CdZnGe2Bi4 (space group I-4, no. 82), -4.5% equibiaxial strain in (001), other strain components zero / HSE06 / computed band gap 0.00 eV
Ge8SnSi (space group Cm) / HSE06 (remark: doubtful: it includes the strain energy of another functional's geometry) / energy of mixing from Ge4Si and Ge4Sn in the C2/m structure 8.371 meV/atom